orthoferrite FeTmO$_{3}$, (100) slab, terminated by 2 O, with Tm beneath, from the bulk band edges by HSE06 hybrid DFT (remark: 4f levels left out) -> ionization energy 6.91 eV